half-Heusler DyAuPb, conduction electrons by r2SCAN + SOC (remark: The undoped crystal's own electrons and holes change the coefficient by 10 μV/K or more up to 10²⁰ per cm³ at 300 K, up to 10²⁰ at 600 K and up to 10²⁰ at 900 K, and the second set's often at heavier doping and lower temperature too. Those values hang on the overlap, and on giving electrons and holes the same relaxation time. r2SCAN can close a real gap. In the DFT code and without spin-orbit coupling, HSE06 gives these bands no gap) → Seebeck coefficient at 900 K and a carrier concentration of 1e+18 cm⁻³ -59 μV K⁻¹, Seebeck coefficient at 900 K and a carrier concentration of 1e+19 cm⁻³ -63 μV K⁻¹, Seebeck coefficient at 900 K and a carrier concentration of 1e+20 cm⁻³ -90 μV K⁻¹, Seebeck coefficient at 900 K and a carrier concentration of 1e+21 cm⁻³ -106 μV K⁻¹
BaSr2(AsO4)2 (R-3m, #166), conduction electrons by HSE06 + SOC → Seebeck coefficient at 900 K and a carrier concentration of 1e+18 cm⁻³ -521 μV K⁻¹, Seebeck coefficient at 900 K and a carrier concentration of 1e+19 cm⁻³ -324 μV K⁻¹, Seebeck coefficient at 900 K and a carrier concentration of 1e+20 cm⁻³ -145 μV K⁻¹
Ba2ScGaO5 (Imma, #74), conduction electrons by r2SCAN + SOC → Seebeck coefficient at 900 K and a carrier concentration of 1e+18 cm⁻³ -580 μV K⁻¹, Seebeck coefficient at 900 K and a carrier concentration of 1e+19 cm⁻³ -382 μV K⁻¹, Seebeck coefficient at 900 K and a carrier concentration of 1e+20 cm⁻³ -195 μV K⁻¹, Seebeck coefficient at 900 K and a carrier concentration of 1e+21 cm⁻³ -59 μV K⁻¹
BaTi(AsO4)2 (C2/m), electrons by r2SCAN + SOC → Seebeck coefficient at 900 K and a carrier concentration of 1e+18 cm⁻³ -708 μV K⁻¹, Seebeck coefficient at 900 K and a carrier concentration of 1e+19 cm⁻³ -510 μV K⁻¹, Seebeck coefficient at 900 K and a carrier concentration of 1e+20 cm⁻³ -312 μV K⁻¹, Seebeck coefficient at 900 K and a carrier concentration of 1e+21 cm⁻³ -125 μV K⁻¹
Y7ScO12 (C2/c, #15), valence-band holes by r2SCAN + SOC (remark: The holes are so heavy that they may hop rather than move in bands, which the calculation assumes) → Seebeck coefficient at 900 K and a carrier concentration of 1e+18 cm⁻³ 842 μV K⁻¹, Seebeck coefficient at 900 K and a carrier concentration of 1e+19 cm⁻³ 644 μV K⁻¹, Seebeck coefficient at 900 K and a carrier concentration of 1e+20 cm⁻³ 445 μV K⁻¹, Seebeck coefficient at 900 K and a carrier concentration of 1e+21 cm⁻³ 247 μV K⁻¹
CsK(ClO4)2 (R-3m, #166), conduction electrons by r2SCAN + SOC → Seebeck coefficient at 900 K and a carrier concentration of 1e+18 cm⁻³ -564 μV K⁻¹, Seebeck coefficient at 900 K and a carrier concentration of 1e+19 cm⁻³ -367 μV K⁻¹, Seebeck coefficient at 900 K and a carrier concentration of 1e+20 cm⁻³ -180 μV K⁻¹
α-HoSF, conduction electrons by HSE06 → Seebeck coefficient at 900 K and a carrier concentration of 1e+18 cm⁻³ -520 μV K⁻¹, Seebeck coefficient at 900 K and a carrier concentration of 1e+19 cm⁻³ -324 μV K⁻¹, Seebeck coefficient at 900 K and a carrier concentration of 1e+20 cm⁻³ -144 μV K⁻¹
BiMgO3 (Pnma, #62), valence-band holes by HSE06 + SOC → Seebeck coefficient at 900 K and a carrier concentration of 1e+18 cm⁻³ 10 μV K⁻¹, Seebeck coefficient at 900 K and a carrier concentration of 1e+19 cm⁻³ 10 μV K⁻¹, Seebeck coefficient at 900 K and a carrier concentration of 1e+20 cm⁻³ 12 μV K⁻¹, Seebeck coefficient at 900 K and a carrier concentration of 1e+21 cm⁻³ 29 μV K⁻¹
LaTaON2 (Fmmm, #69), valence-band holes by HSE06 + SOC → Seebeck coefficient at 900 K and a carrier concentration of 1e+18 cm⁻³ 758 μV K⁻¹, Seebeck coefficient at 900 K and a carrier concentration of 1e+19 cm⁻³ 561 μV K⁻¹, Seebeck coefficient at 900 K and a carrier concentration of 1e+20 cm⁻³ 363 μV K⁻¹, Seebeck coefficient at 900 K and a carrier concentration of 1e+21 cm⁻³ 175 μV K⁻¹
K3PtH5 (P4/mbm), holes by r2SCAN + SOC → Seebeck coefficient at 900 K and a carrier concentration of 1e+18 cm⁻³ 815 μV K⁻¹, Seebeck coefficient at 900 K and a carrier concentration of 1e+19 cm⁻³ 617 μV K⁻¹, Seebeck coefficient at 900 K and a carrier concentration of 1e+20 cm⁻³ 420 μV K⁻¹, Seebeck coefficient at 900 K and a carrier concentration of 1e+21 cm⁻³ 233 μV K⁻¹
KAlF4 (P21/m, #11), valence-band holes by r2SCAN + SOC (remark: The holes are so heavy that they may hop rather than move in bands, which the calculation assumes) → Seebeck coefficient at 900 K and a carrier concentration of 1e+18 cm⁻³ 869 μV K⁻¹, Seebeck coefficient at 900 K and a carrier concentration of 1e+19 cm⁻³ 671 μV K⁻¹, Seebeck coefficient at 900 K and a carrier concentration of 1e+20 cm⁻³ 472 μV K⁻¹, Seebeck coefficient at 900 K and a carrier concentration of 1e+21 cm⁻³ 273 μV K⁻¹
Al2CS (P-4m2, #115), valence-band holes by r2SCAN + SOC (remark: The undoped crystal's own electrons and holes change the coefficient by 10 μV/K or more up to 10¹⁸ per cm³ at 900 K, and the second set's often at heavier doping and lower temperature too. Those values hang on the gap, and on giving electrons and holes the same relaxation time. r2SCAN usually makes a gap too narrow. HSE06 gives these bands a gap of 1.18 eV) → Seebeck coefficient at 900 K and a carrier concentration of 1e+18 cm⁻³ 379 μV K⁻¹, Seebeck coefficient at 900 K and a carrier concentration of 1e+19 cm⁻³ 574 μV K⁻¹, Seebeck coefficient at 900 K and a carrier concentration of 1e+20 cm⁻³ 391 μV K⁻¹, Seebeck coefficient at 900 K and a carrier concentration of 1e+21 cm⁻³ 234 μV K⁻¹
tetragonal TlInSe2, conduction electrons by r2SCAN + SOC (remark: The undoped crystal's own electrons and holes change the coefficient by 10 μV/K or more up to 10¹⁸ per cm³ at 900 K, and the second set's often at heavier doping and lower temperature too. Those values hang on the gap, and on giving electrons and holes the same relaxation time. r2SCAN usually makes a gap too narrow. HSE06 gives these bands a gap of 0.89 eV) → Seebeck coefficient at 900 K and a carrier concentration of 1e+18 cm⁻³ -383 μV K⁻¹, Seebeck coefficient at 900 K and a carrier concentration of 1e+19 cm⁻³ -366 μV K⁻¹, Seebeck coefficient at 900 K and a carrier concentration of 1e+20 cm⁻³ -188 μV K⁻¹
Ca2Nb2O7 (Cmc21, #36), conduction electrons by HSE06 + SOC → Seebeck coefficient at 900 K and a carrier concentration of 1e+18 cm⁻³ -742 μV K⁻¹, Seebeck coefficient at 900 K and a carrier concentration of 1e+19 cm⁻³ -544 μV K⁻¹, Seebeck coefficient at 900 K and a carrier concentration of 1e+20 cm⁻³ -346 μV K⁻¹, Seebeck coefficient at 900 K and a carrier concentration of 1e+21 cm⁻³ -150 μV K⁻¹
Rb2NiF6 (Fm-3m, #225), conduction electrons by HSE06 + SOC → Seebeck coefficient at 900 K and a carrier concentration of 1e+18 cm⁻³ -826 μV K⁻¹, Seebeck coefficient at 900 K and a carrier concentration of 1e+19 cm⁻³ -627 μV K⁻¹, Seebeck coefficient at 900 K and a carrier concentration of 1e+20 cm⁻³ -429 μV K⁻¹, Seebeck coefficient at 900 K and a carrier concentration of 1e+21 cm⁻³ -229 μV K⁻¹
Tl3BiCl6 (P42/m, #84), valence-band holes by r2SCAN + SOC → Seebeck coefficient at 900 K and a carrier concentration of 1e+18 cm⁻³ 707 μV K⁻¹, Seebeck coefficient at 900 K and a carrier concentration of 1e+19 cm⁻³ 509 μV K⁻¹, Seebeck coefficient at 900 K and a carrier concentration of 1e+20 cm⁻³ 312 μV K⁻¹, Seebeck coefficient at 900 K and a carrier concentration of 1e+21 cm⁻³ 125 μV K⁻¹
LaY7O12 (I212121), holes by HSE06 + SOC → Seebeck coefficient at 900 K and a carrier concentration of 1e+18 cm⁻³ 768 μV K⁻¹, Seebeck coefficient at 900 K and a carrier concentration of 1e+19 cm⁻³ 570 μV K⁻¹, Seebeck coefficient at 900 K and a carrier concentration of 1e+20 cm⁻³ 372 μV K⁻¹, Seebeck coefficient at 900 K and a carrier concentration of 1e+21 cm⁻³ 178 μV K⁻¹
AgIn2PSe2 (I-4m2, #119), conduction electrons by HSE06 + SOC → Seebeck coefficient at 900 K and a carrier concentration of 1e+18 cm⁻³ -339 μV K⁻¹, Seebeck coefficient at 900 K and a carrier concentration of 1e+19 cm⁻³ -166 μV K⁻¹
Ca2HfS4 (Cmmm, #65), conduction electrons by HSE06 + SOC → Seebeck coefficient at 900 K and a carrier concentration of 1e+18 cm⁻³ -657 μV K⁻¹, Seebeck coefficient at 900 K and a carrier concentration of 1e+19 cm⁻³ -460 μV K⁻¹, Seebeck coefficient at 900 K and a carrier concentration of 1e+20 cm⁻³ -270 μV K⁻¹, Seebeck coefficient at 900 K and a carrier concentration of 1e+21 cm⁻³ -112 μV K⁻¹
chalcopyrite AgInS2 (I-42d), electrons by HSE06 + SOC → Seebeck coefficient at 900 K and a carrier concentration of 1e+18 cm⁻³ -414 μV K⁻¹, Seebeck coefficient at 900 K and a carrier concentration of 1e+19 cm⁻³ -224 μV K⁻¹, Seebeck coefficient at 900 K and a carrier concentration of 1e+20 cm⁻³ -82 μV K⁻¹
Ba4PtTi2O10 (Cmce, #64), conduction electrons by HSE06 + SOC → Seebeck coefficient at 900 K and a carrier concentration of 1e+18 cm⁻³ -733 μV K⁻¹, Seebeck coefficient at 900 K and a carrier concentration of 1e+19 cm⁻³ -535 μV K⁻¹, Seebeck coefficient at 900 K and a carrier concentration of 1e+20 cm⁻³ -337 μV K⁻¹, Seebeck coefficient at 900 K and a carrier concentration of 1e+21 cm⁻³ -142 μV K⁻¹
AgZnPO4 (P21/c, #14), conduction electrons by HSE06 + SOC → Seebeck coefficient at 900 K and a carrier concentration of 1e+18 cm⁻³ -546 μV K⁻¹, Seebeck coefficient at 900 K and a carrier concentration of 1e+19 cm⁻³ -350 μV K⁻¹, Seebeck coefficient at 900 K and a carrier concentration of 1e+20 cm⁻³ -166 μV K⁻¹
Rb2CdO2 (Pbcn, #60), valence-band holes by r2SCAN + SOC (remark: The holes are so heavy that they may hop rather than move in bands, which the calculation assumes) → Seebeck coefficient at 900 K and a carrier concentration of 1e+18 cm⁻³ 870 μV K⁻¹, Seebeck coefficient at 900 K and a carrier concentration of 1e+19 cm⁻³ 672 μV K⁻¹, Seebeck coefficient at 900 K and a carrier concentration of 1e+20 cm⁻³ 474 μV K⁻¹, Seebeck coefficient at 900 K and a carrier concentration of 1e+21 cm⁻³ 276 μV K⁻¹
AgHg2GaS4 (I-42m), holes by HSE06 + SOC → Seebeck coefficient at 900 K and a carrier concentration of 1e+18 cm⁻³ 751 μV K⁻¹, Seebeck coefficient at 900 K and a carrier concentration of 1e+19 cm⁻³ 564 μV K⁻¹, Seebeck coefficient at 900 K and a carrier concentration of 1e+20 cm⁻³ 367 μV K⁻¹, Seebeck coefficient at 900 K and a carrier concentration of 1e+21 cm⁻³ 182 μV K⁻¹
C4H14O6P2Sn (P21/c, #14), conduction electrons by r2SCAN + SOC → Seebeck coefficient at 900 K and a carrier concentration of 1e+18 cm⁻³ -740 μV K⁻¹, Seebeck coefficient at 900 K and a carrier concentration of 1e+19 cm⁻³ -541 μV K⁻¹, Seebeck coefficient at 900 K and a carrier concentration of 1e+20 cm⁻³ -343 μV K⁻¹, Seebeck coefficient at 900 K and a carrier concentration of 1e+21 cm⁻³ -145 μV K⁻¹
Pd(SO4)2 (C2/m, #12), conduction electrons by r2SCAN + SOC (remark: The undoped crystal's own electrons and holes change the coefficient by 10 μV/K or more up to 10¹⁸ per cm³ at 900 K, and the second set's often at heavier doping and lower temperature too. Those values hang on the gap, and on giving electrons and holes the same relaxation time. r2SCAN usually makes a gap too narrow. HSE06 gives these bands a gap of 2.83 eV) → Seebeck coefficient at 900 K and a carrier concentration of 1e+18 cm⁻³ -780 μV K⁻¹, Seebeck coefficient at 900 K and a carrier concentration of 1e+19 cm⁻³ -596 μV K⁻¹, Seebeck coefficient at 900 K and a carrier concentration of 1e+20 cm⁻³ -398 μV K⁻¹, Seebeck coefficient at 900 K and a carrier concentration of 1e+21 cm⁻³ -203 μV K⁻¹
TaVO5 (P21/c, #14), conduction electrons by HSE06 → Seebeck coefficient at 900 K and a carrier concentration of 1e+18 cm⁻³ -625 μV K⁻¹, Seebeck coefficient at 900 K and a carrier concentration of 1e+19 cm⁻³ -427 μV K⁻¹, Seebeck coefficient at 900 K and a carrier concentration of 1e+20 cm⁻³ -236 μV K⁻¹, Seebeck coefficient at 900 K and a carrier concentration of 1e+21 cm⁻³ -73 μV K⁻¹
zuktamrurite (FeP2), conduction electrons by r2SCAN + SOC (remark: The undoped crystal's own electrons and holes change the coefficient by 10 μV/K or more up to 10¹⁸ per cm³ at 600 K and up to 10²⁰ at 900 K, and the second set's often at heavier doping and lower temperature too. Those values hang on the gap, and on giving electrons and holes the same relaxation time. r2SCAN usually makes a gap too narrow. HSE06 gives these bands a gap of 1.54 eV) → Seebeck coefficient at 900 K and a carrier concentration of 1e+18 cm⁻³ -191 μV K⁻¹, Seebeck coefficient at 900 K and a carrier concentration of 1e+19 cm⁻³ -276 μV K⁻¹, Seebeck coefficient at 900 K and a carrier concentration of 1e+20 cm⁻³ -344 μV K⁻¹, Seebeck coefficient at 900 K and a carrier concentration of 1e+21 cm⁻³ -179 μV K⁻¹
CaTa2O6 (C2/m), electrons by r2SCAN + SOC → Seebeck coefficient at 900 K and a carrier concentration of 1e+18 cm⁻³ -774 μV K⁻¹, Seebeck coefficient at 900 K and a carrier concentration of 1e+19 cm⁻³ -576 μV K⁻¹, Seebeck coefficient at 900 K and a carrier concentration of 1e+20 cm⁻³ -379 μV K⁻¹, Seebeck coefficient at 900 K and a carrier concentration of 1e+21 cm⁻³ -194 μV K⁻¹
SnBrCl (Pnma), electrons by HSE06 + SOC → Seebeck coefficient at 900 K and a carrier concentration of 1e+18 cm⁻³ -669 μV K⁻¹, Seebeck coefficient at 900 K and a carrier concentration of 1e+19 cm⁻³ -471 μV K⁻¹, Seebeck coefficient at 900 K and a carrier concentration of 1e+20 cm⁻³ -274 μV K⁻¹, Seebeck coefficient at 900 K and a carrier concentration of 1e+21 cm⁻³ -97 μV K⁻¹
SrYO(BO3) (Pnma, #62), conduction electrons by r2SCAN + SOC → Seebeck coefficient at 900 K and a carrier concentration of 1e+18 cm⁻³ -582 μV K⁻¹, Seebeck coefficient at 900 K and a carrier concentration of 1e+19 cm⁻³ -386 μV K⁻¹, Seebeck coefficient at 900 K and a carrier concentration of 1e+20 cm⁻³ -203 μV K⁻¹, Seebeck coefficient at 900 K and a carrier concentration of 1e+21 cm⁻³ -88 μV K⁻¹
AgCuZnSnSe4 (I-4, #82), conduction electrons by r2SCAN + SOC (remark: The undoped crystal's own electrons and holes change the coefficient by 10 μV/K or more up to 10¹⁸ per cm³ at 600 K and up to 10¹⁹ at 900 K, and the second set's often at heavier doping and lower temperature too. Those values hang on the gap, and on giving electrons and holes the same relaxation time. r2SCAN usually makes a gap too narrow. HSE06 gives these bands a gap of 0.75 eV) → Seebeck coefficient at 900 K and a carrier concentration of 1e+18 cm⁻³ -94 μV K⁻¹, Seebeck coefficient at 900 K and a carrier concentration of 1e+19 cm⁻³ -129 μV K⁻¹, Seebeck coefficient at 900 K and a carrier concentration of 1e+20 cm⁻³ -137 μV K⁻¹